Simulation summary

With DFT (r2SCAN), we obtain for tetragonal Cr4Ir5Zn (space group P4/mmm) a states at the Fermi level per eV per atom of its element (Cr 3d) of 1.03, a states at the Fermi level per eV per atom of its element (Ir 5d) of 0.77 and a states at the Fermi level per eV per atom of its element (Zn 3d) of 0.017.

With DFT (r2SCAN), we obtain for YCrB4-type TmAlB4 a states at the Fermi level per eV per atom of its element (Tm 5d) of 0.27, a states at the Fermi level per eV per atom of its element (Al 3p) of 0.045 and a states at the Fermi level per eV per atom of its element (B 2p) of 0.080.

Calculations on tetragonal ScNiCuSi2 (space group I-4m2) with DFT (r2SCAN) yield a states at the Fermi level per eV per atom of its element (Sc 3d) of 0.55, a states at the Fermi level per eV per atom of its element (Ni 3d) of 0.44, a states at the Fermi level per eV per atom of its element (Cu 3d) of 0.12 and a states at the Fermi level per eV per atom of its element (Si 3p) of 0.24.

With DFT (r2SCAN), we obtain for cubic Fe3Ge (space group Pm-3n) a states at the Fermi level per eV per atom of its element (Fe 3d) of 0.30, a states at the Fermi level per eV per atom of its element (Ge 4s) of 0.027 and a states at the Fermi level per eV per atom of its element (Ge 4p) of 0.23.

Calculations on cubic YMn7O12 (space group Im-3) with r²SCAN+U yield a states at the Fermi level per eV per atom of its element (Y 4d) of 0.018, a states at the Fermi level per eV per atom of its element (Mn 3d) of 0.22 and a states at the Fermi level per eV per atom of its element (O 2p) of 0.10.

Calculations on monoclinic Sc4FeRh (space group C2/c) with DFT (r2SCAN) yield a states at the Fermi level per eV per atom of its element (Sc 3d) of 0.73, a states at the Fermi level per eV per atom of its element (Fe 3d) of 0.75 and a states at the Fermi level per eV per atom of its element (Rh 4d) of 0.26.

Calculations on Ti2Ni2Cu2InGa (space group P-4m2) with DFT (r2SCAN) yield a states at the Fermi level per eV per atom of its element (Ga 4p) of 0.24.

Calculations on BaIn4Ga2 (space group Cmmm) with DFT (r2SCAN) yield a states at the Fermi level per eV per atom of its element (Ba 5d) of 0.39, a states at the Fermi level per eV per atom of its element (In 5s) of 0.13, a states at the Fermi level per eV per atom of its element (In 5p) of 0.27, a states at the Fermi level per eV per atom of its element (Ga 4s) of 0.074 and a states at the Fermi level per eV per atom of its element (Ga 4p) of 0.30.

Calculations on Y3Ag2 (space group I4/mmm) with DFT (r2SCAN) yield a states at the Fermi level per eV per atom of its element (Y 4d) of 0.73 and a states at the Fermi level per eV per atom of its element (Ag 4d) of 0.048.

With DFT (r2SCAN), we obtain for monoclinic Hf3Ni2Pd2P4 (space group Pm) a states at the Fermi level per eV per atom of its element (Hf 5d) of 0.21, a states at the Fermi level per eV per atom of its element (Ni 3d) of 0.18, a states at the Fermi level per eV per atom of its element (Pd 4d) of 0.068 and a states at the Fermi level per eV per atom of its element (P 3p) of 0.063.

With r²SCAN+rVV10, we obtain for tetragonal BaSrIr2Si2 (space group P4mm) a states at the Fermi level per eV per atom of its element (Ba 5d) of 0.76, a states at the Fermi level per eV per atom of its element (Sr 4d) of 0.60, a states at the Fermi level per eV per atom of its element (Ir 5d) of 0.24 and a states at the Fermi level per eV per atom of its element (Si 3p) of 0.22.

Calculations on Fe2Rh3Si (space group Cmmm) with DFT (r2SCAN) yield a states at the Fermi level per eV per atom of its element (Fe 3d) of 0.79, a states at the Fermi level per eV per atom of its element (Rh 4d) of 0.29 and a states at the Fermi level per eV per atom of its element (Si 3p) of 0.14.

With DFT (r2SCAN), we obtain for CaAuZnGa2 (space group Imm2) a states at the Fermi level per eV per atom of its element (Ca 3d) of 0.37, a states at the Fermi level per eV per atom of its element (Au 5d) of 0.081, a states at the Fermi level per eV per atom of its element (Zn 3d) of 0.013, a states at the Fermi level per eV per atom of its element (Ga 4s) of 0.042 and a states at the Fermi level per eV per atom of its element (Ga 4p) of 0.44.

With DFT (r2SCAN), we obtain for orthorhombic LaAg3Zn2 (space group Cmcm) a states at the Fermi level per eV per atom of its element (La 5d) of 0.95, a states at the Fermi level per eV per atom of its element (La 4f) of 0.11, a states at the Fermi level per eV per atom of its element (Ag 4d) of 0.032 and a states at the Fermi level per eV per atom of its element (Zn 3d) of 0.005.

With DFT (r2SCAN), we obtain for Mg2Ag7InSb2 (space group Cmmm) a states at the Fermi level per eV per atom of its element (Ag 4d) of 0.035, a states at the Fermi level per eV per atom of its element (In 5s) of 0.15, a states at the Fermi level per eV per atom of its element (In 5p) of 0.35, a states at the Fermi level per eV per atom of its element (Sb 5s) of 0.018 and a states at the Fermi level per eV per atom of its element (Sb 5p) of 0.42.

With r²SCAN+rVV10, we obtain for orthorhombic Ca3YSe4 (space group Cmmm) a states at the Fermi level per eV per atom of its element (Ca 3d) of 0.25, a states at the Fermi level per eV per atom of its element (Y 4d) of 0.92 and a states at the Fermi level per eV per atom of its element (Se 4p) of 0.035.

With DFT (r2SCAN), we obtain for orthorhombic VPdPt (space group Imm2) a states at the Fermi level per eV per atom of its element (V 3d) of 0.93, a states at the Fermi level per eV per atom of its element (Pd 4d) of 0.23 and a states at the Fermi level per eV per atom of its element (Pt 5d) of 0.24.

Calculations on monoclinic Zr2Se (space group C2/m) with DFT (r2SCAN) yield a states at the Fermi level per eV per atom of its element (Zr 4d) of 1.03 and a states at the Fermi level per eV per atom of its element (Se 4p) of 0.095.

Calculations on orthorhombic Ni5VO4(BO3)2 (space group Pmc21) with r²SCAN+U yield a states at the Fermi level per eV per atom of its element (Ni 3d) of 0.15, a states at the Fermi level per eV per atom of its element (V 3d) of 0.61, a states at the Fermi level per eV per atom of its element (B 2p) of 0.006 and a states at the Fermi level per eV per atom of its element (O 2p) of 0.14.

Calculations on La6AuIn2 (space group P-62m) with DFT (r2SCAN) yield a states at the Fermi level per eV per atom of its element (La 5d) of 1.01, a states at the Fermi level per eV per atom of its element (La 4f) of 0.12, a states at the Fermi level per eV per atom of its element (Au 5d) of 0.058, a states at the Fermi level per eV per atom of its element (In 5s) of 0.048 and a states at the Fermi level per eV per atom of its element (In 5p) of 0.61.

Calculations on tetragonal LaMg2SnSi (space group I4mm) with DFT (r2SCAN) yield a states at the Fermi level per eV per atom of its element (La 5d) of 0.96, a states at the Fermi level per eV per atom of its element (La 4f) of 0.14, a states at the Fermi level per eV per atom of its element (Sn 5s) of 0.071, a states at the Fermi level per eV per atom of its element (Sn 5p) of 0.41 and a states at the Fermi level per eV per atom of its element (Si 3p) of 0.39.

Calculations on tetragonal Ba4LaMg5 (space group P4/mmm) with DFT (r2SCAN) yield a states at the Fermi level per eV per atom of its element (Ba 5d) of 1.01, a states at the Fermi level per eV per atom of its element (La 5d) of 1.30 and a states at the Fermi level per eV per atom of its element (La 4f) of 0.12.

With r²SCAN+rVV10, we obtain for monoclinic La4P2TeSe (space group P2/m) a states at the Fermi level per eV per atom of its element (La 5d) of 0.64, a states at the Fermi level per eV per atom of its element (La 4f) of 0.093, a states at the Fermi level per eV per atom of its element (P 3p) of 0.060, a states at the Fermi level per eV per atom of its element (Te 5s) of 0.002, a states at the Fermi level per eV per atom of its element (Te 5p) of 0.075 and a states at the Fermi level per eV per atom of its element (Se 4p) of 0.063.

With r²SCAN+rVV10, we obtain for rhombohedral BaPb2As2 (space group R-3m) a states at the Fermi level per eV per atom of its element (Ba 5d) of 0.001, a states at the Fermi level per eV per atom of its element (Pb 6s) of 0.001, a states at the Fermi level per eV per atom of its element (Pb 6p) of 0.002, a states at the Fermi level per eV per atom of its element (As 4s) of 0.00 and a states at the Fermi level per eV per atom of its element (As 4p) of 0.005.

With DFT (r2SCAN), we obtain for orthorhombic LaRh3Sb (space group Cmcm) a states at the Fermi level per eV per atom of its element (La 5d) of 0.35, a states at the Fermi level per eV per atom of its element (La 4f) of 0.070, a states at the Fermi level per eV per atom of its element (Rh 4d) of 0.62, a states at the Fermi level per eV per atom of its element (Sb 5s) of 0.053 and a states at the Fermi level per eV per atom of its element (Sb 5p) of 0.26.

Calculations on orthorhombic Cs2BaZnBi2 (space group Pmc21) with r²SCAN+rVV10 yield a states at the Fermi level per eV per atom of its element (Ba 5d) of 0.007, a states at the Fermi level per eV per atom of its element (Zn 3d) of 0.001, a states at the Fermi level per eV per atom of its element (Bi 6s) of 0.001 and a states at the Fermi level per eV per atom of its element (Bi 6p) of 0.051.

Calculations on monoclinic K3Zn2O4 (space group C2/c) with DFT (r2SCAN) yield a states at the Fermi level per eV per atom of its element (Zn 3d) of 0.31 and a states at the Fermi level per eV per atom of its element (O 2p) of 1.03.

With DFT (r2SCAN), we obtain for cubic V6AlSn (space group Pm-3) a states at the Fermi level per eV per atom of its element (V 3d) of 0.90, a states at the Fermi level per eV per atom of its element (Al 3p) of 0.28, a states at the Fermi level per eV per atom of its element (Sn 5s) of 0.023 and a states at the Fermi level per eV per atom of its element (Sn 5p) of 0.18.

Calculations on monoclinic HfTaNiSi2 (space group C2/m) with DFT (r2SCAN) yield a states at the Fermi level per eV per atom of its element (Hf 5d) of 0.68, a states at the Fermi level per eV per atom of its element (Ta 5d) of 0.73, a states at the Fermi level per eV per atom of its element (Ni 3d) of 0.42 and a states at the Fermi level per eV per atom of its element (Si 3p) of 0.11.

With DFT (r2SCAN), we obtain for tetragonal Sc2BiO (space group P4/nmm) a states at the Fermi level per eV per atom of its element (Sc 3d) of 0.80, a states at the Fermi level per eV per atom of its element (Bi 6s) of 0.008, a states at the Fermi level per eV per atom of its element (Bi 6p) of 0.096 and a states at the Fermi level per eV per atom of its element (O 2p) of 0.031.

Calculations on tetragonal AgGa2S4 (space group P-42m) with DFT (r2SCAN) yield a states at the Fermi level per eV per atom of its element (Ag 4d) of 0.56, a states at the Fermi level per eV per atom of its element (Ga 4s) of 0.004, a states at the Fermi level per eV per atom of its element (Ga 4p) of 0.027 and a states at the Fermi level per eV per atom of its element (S 3p) of 0.84.

Calculations on tetragonal Y3Cu2 (space group P4/mbm) with DFT (r2SCAN) yield a states at the Fermi level per eV per atom of its element (Y 4d) of 1.17 and a states at the Fermi level per eV per atom of its element (Cu 3d) of 0.097.